First-principles data

crystal & symmetry & system & method & structural energy difference relative to the Pnma form [meV atom⁻¹] \\
\hline
Ni2In-type CaH$_{2}$ & #194 & started as Cmcm & LDA & 37.56 \\